First-principles data

HSE06 with spin–orbit coupling gives holes in CdP4 in P21/c a Seebeck coefficient at 900 K and a carrier concentration of 1e+18 cm⁻³ of 585 uV/K, a Seebeck coefficient at 900 K and a carrier concentration of 1e+19 cm⁻³ of 401 uV/K, a Seebeck coefficient at 900 K and a carrier concentration of 1e+20 cm⁻³ of 233 uV/K and a Seebeck coefficient at 900 K and a carrier concentration of 1e+21 cm⁻³ of 93 uV/K.
HSE06 with spin–orbit coupling gives holes in SrSnTa2O7 in I-4m2 a Seebeck coefficient at 900 K and a carrier concentration of 1e+18 cm⁻³ of 631 uV/K, a Seebeck coefficient at 900 K and a carrier concentration of 1e+19 cm⁻³ of 436 uV/K, a Seebeck coefficient at 900 K and a carrier concentration of 1e+20 cm⁻³ of 238 uV/K and a Seebeck coefficient at 900 K and a carrier concentration of 1e+21 cm⁻³ of 60 uV/K.
r²SCAN+U and HSE06 gives Fe2O2(TeO3) in P21/c a static k value of 17.3.
r2SCAN predicts that MgPdF6 in R-3 (remark: without LO-TO splitting) has a highest optical phonon frequency at Γ of 607 1/cm.
r²SCAN with spin–orbit coupling predicts that hole carriers in Na<sub>2</sub>UTeO<sub>7</sub> in Ama2, No. 40 (remark: The holes are so heavy that they may hop rather than move in bands, which the calculation assumes) has a Seebeck coefficient at 300 K and a carrier concentration of 1e+18 cm⁻³ of 755 uV/K, a Seebeck coefficient at 300 K and a carrier concentration of 1e+19 cm⁻³ of 556 uV/K, a Seebeck coefficient at 300 K and a carrier concentration of 1e+20 cm⁻³ of 358 uV/K and a Seebeck coefficient at 300 K and a carrier concentration of 1e+21 cm⁻³ of 160 uV/K.
r2SCAN predicts that LaYGa<sub>2</sub>O<sub>6</sub> in Pmc2<sub>1</sub>, No. 26 has a frequency of the highest polar LO mode of 680 1/cm.
r²SCAN with spin–orbit coupling gives holes in α-CaAlF5 in C2/c (remark: The holes are so heavy that they may hop rather than move in bands, which the calculation assumes) a Seebeck coefficient at 300 K and a carrier concentration of 1e+18 cm⁻³ of 767 uV/K, a Seebeck coefficient at 300 K and a carrier concentration of 1e+19 cm⁻³ of 569 uV/K, a Seebeck coefficient at 300 K and a carrier concentration of 1e+20 cm⁻³ of 373 uV/K and a Seebeck coefficient at 300 K and a carrier concentration of 1e+21 cm⁻³ of 190 uV/K.
r²SCAN+rVV10 predicts that ZnSiP in Cm, No. 8 has a mean vibrational frequency of 254 1/cm, a Debye temperature Θ<sub>D</sub> based on the mean phonon frequency ⟨ω⟩ of 487 K, a maximum phonon gap width Δω<sub>max</sub> of 0 1/cm, a ZPVE of 47.2 meV per atom and a c<sub>v</sub> at 298 K of 0.517 J/(g K).
r2SCAN gives KNaEuTaO5 in P4/nmm a vibrational free energy at 50 K of 56 meV per atom, a vibrational free energy at 100 K of 54 meV per atom, a vibrational free energy at 200 K of 41 meV per atom, a vibrational free energy at 298 K of 20 meV per atom, a vibrational free energy at 600 K of -82 meV per atom and a vibrational free energy at 1000 K of -274 meV per atom.
r2SCAN gives manganese thiogallate (MnGa<sub>2</sub>S<sub>4</sub>) in P-42m, No. 111 (evaluated at temperature T = 600 K) a 50% thermal conductivity accumulation frequency at 100 nm grain size of 63 1/cm and a 90% thermal conductivity accumulation frequency at 100 nm grain size of 117 1/cm.
r2SCAN gives thallium(I) chlorate (TlClO<sub>3</sub>) in R3m, No. 160 (remark: signs depend on the cell's orientation) a r<sub>51</sub>^el of 0.71 pm/V, a r<sub>13</sub>^el of 0.61 pm/V, a r<sub>22</sub>^el of -0.64 pm/V and a r<sub>33</sub>^el of -1.49 pm/V.
r2SCAN gives BaRhAsO<sub>6</sub> in P312, No. 149 (evaluated at temperature T = 300 K) a lattice thermal conductivity κ<sub>L</sub> of 6.7 W m⁻¹ K⁻¹, a phonon thermal conductivity of the isotopically pure crystal of 6.8 W m⁻¹ K⁻¹, a phonon thermal conductivity for a grain size of 100 nm of 5.0 W m⁻¹ K⁻¹, a lattice contribution to the thermal diffusivity of 3.1 mm²/s, a heat capacity at constant volume (C<sub>v</sub>) of 2.16 MJ/(m³ K) and a heat-capacity-weighted anharmonic linewidth (% of frequency) of 1.5.
r²SCAN with spin–orbit coupling gives hole carriers in Ag<sub>2</sub>GeTe<sub>3</sub> in Cmc2<sub>1</sub>, No. 36 (remark: The undoped crystal's own electrons and holes change the coefficient by 10 μV/K or more up to 10¹⁸ per cm³ at 300 K, up to 10¹⁹ at 600 K and up to 10²⁰ at 900 K, and the second set's often at heavier doping and lower temperature too. Those values, of which some even have their sign reversed, hang on the gap, and on giving electrons and holes the same relaxation time. r2SCAN usually makes a gap too narrow. HSE06 gives these bands a gap of 0.44 eV) a peak thermoelectric power factor per relaxation time at 300 K of 4.7 ×10¹⁰ W/(m K² s), a peak thermoelectric power factor per relaxation time at 600 K of 14 ×10¹⁰ W/(m K² s) and a peak thermoelectric power factor per relaxation time at 900 K of 23 ×10¹⁰ W/(m K² s).
r2SCAN predicts that HfGeO4 in I41/amd has an average second-order on-site IFC of Hf atoms of 350 N/m, an average second-order on-site IFC of Ge atoms of 613 N/m and an average second-order on-site IFC of O atoms of 281 N/m.
r²SCAN+U predicts that BaSrFe4O8 in P-31m has an upper limit of the phonon spectrum of 841 1/cm, a maximum ω<sub>LO</sub>(Γ) of 832 1/cm, a mean vibrational frequency of 323 1/cm, a Debye temperature Θ<sub>D</sub> based on the mean phonon frequency ⟨ω⟩ of 620 K, a maximum phonon gap width Δω<sub>max</sub> of 134 1/cm and a ZPVE of 60.1 meV per atom.
HSE06 with spin–orbit coupling gives hole carriers in SrAg<sub>2</sub>Te<sub>2</sub> in P-3m1, No. 164 a Seebeck coefficient at 900 K and a carrier concentration of 1e+18 cm⁻³ of 598 uV/K, a Seebeck coefficient at 900 K and a carrier concentration of 1e+19 cm⁻³ of 402 uV/K, a Seebeck coefficient at 900 K and a carrier concentration of 1e+20 cm⁻³ of 219 uV/K and a Seebeck coefficient at 900 K and a carrier concentration of 1e+21 cm⁻³ of 79 uV/K.